Simulation summary

anatase TiO2(001) hydroxylated to 4.7 terminal OH groups/nm², Ti atom (in F3Ti; bonded to 3 F, and to 2 O of the surface) of the adsorbed product of the step O-H* + TiF4 → O-TiF3* + HF, at a coverage of 0.78/nm²; r2SCAN ΔSCF on r2SCAN+rVV10 geometries (remark: not checked against measurements; the real surface's full reconstruction is left out; the product may have lower forms; less sure, as electrons probably drifted into a level that the hole pulls down; less sure for a transition metal in a compound); ΔBE(Ti 2p3/2) vs. gas-phase TiF4 (reference Ti bonded to 4 F): -3.25 eV; screening term in ΔEB(Ti 2p3/2) relative to Ti bound to 4 F in TiF4(g): -2.31 eV
OH-terminated β-Ga2O3(010) with 5.8 terminal and 5.8 bridging hydroxyls per nm², Ti atom (in C6H18N3Ti; bonded to 3 N, and to 3 O of the surface) of the adsorbed product of the step O-H* + Ti(NMe2)4 → O-Ti(NMe2)3* + HNMe2, at a coverage of 0.73/nm²; PBEsol ΔSCF on r2SCAN+rVV10 geometries (remark: not checked against measurements; the product may have lower forms; less sure for a transition metal in a compound); core-level Ti 2p3/2 binding-energy shift (relative to Ti bonded to 4 N in gaseous Ti(NMe2)4): 0.95 eV